DFT results

DD-r2SCANH run on H6Cd2SeSBr6 (space group P1) finished: calculated energy band gap = 4.8 eV
PBEsol run on Ti3WNi2 (110) surface (space group P4/mmm, no. 123), 6.6 Å slab finished: surface energy per unit area = 2.3 J/m²
r2SCAN+rVV10 run on Au5In2Sb2 (space group P-3m1), (11-20) surface, 8.2 Å film (remark: doubtful: it includes the strain energy of another functional's geometry) finished: surface energy per unit area = 0.8 J/m²
r2SCAN run on Zr3Pt5 (space group P4/mmm, no. 123), Ti_Zr center (14-fold site), 1 of 12 replaced finished: unit-cell parameter a = 3.485 Å, c = 11.60 Å, mean dopant-site bond length (CN = 14) = 3.010 Å, atomic volume change ΔΩ/Ω_0 = -1.002 %
PBEsol run on hcp Ni (space group P63/mmc), Pd substituting for Ni, 1 in 36 finished: substitution energy E_sub = 0.3 eV
r2SCAN run on Ta4FeRh (space group P4/mcc) finished: calculated energy band gap = 0.0 eV
PBEsol run on LaNi2In (10-10) surface (space group P63/mmc, no. 194), 11.5 Å slab finished: density of states N(E) averaged over approximately E_F ± 0.2 eV = 0.756 states/eV per atom
HSE06 run on Zn4Al3 (0001) surface (space group P63/m, no. 176), 4.6 Å slab (remark: doubtful: it includes the strain energy of another functional's geometry) finished: surface energy per unit area = 0.5 J/m²
PBEsol run on La4RuIr (space group Cmmm), (100) surface, 18.8 Å film finished: workfunction = 2.7 eV
r2SCAN run on Ta4W3 (space group R-3m, no. 166), substitutional vanadium on the Ta site (next to 5 Ta and 3 W), 1 of 16 replaced finished: density of states N(E) averaged over approximately E_F ± 0.4 eV = 0.817 states/eV per atom
MACE-MPA-0 (machine-learned potential) run on B6P5As (space group Cm, no. 8), Va_P[0] center (site 4 of 5), 24-atom supercell, elemental reference states (remark: doubtful: the cell, or its vacuum, may be too small for this result) finished: ΔE_f = 3.8 eV
HSE06 run on In3NPSb (space group Cm, no. 8), Sb_P[0] center (site 2 of 2), 36-atom simulation cell finished: density of states N(E) averaged over approximately E_F ± 0.4 eV = 0.102 states/eV per atom
HSE06+D3(BJ) run on ZrPt2Se4Te2 (space group P3m1, no. 156), Zr_Pt[0] center (next to 3 Se and 3 Te), 36-atom supercell, elemental reference states (remark: doubtful: it includes the strain energy of another functional's geometry) finished: ΔE_f = -1.7 eV
PBEsol run on MgCdTe2 (space group Pmn21), (100) surface, 11.4 Å film finished: ionization potential (IP) = 5.6 eV
PBEsol run on Ba2MgAg2 (space group P4/mbm, no. 127), Ca_Mg center, 1 of 6 replaced finished: density of states N(E) averaged over approximately E_F ± 0.4 eV = 0.711 states/eV per atom
r2SCAN+D4 run on UBi2O6 (space group P-3m1), (11-20) surface, 5.8 Å film finished: ionization potential (IP) = 6.1 eV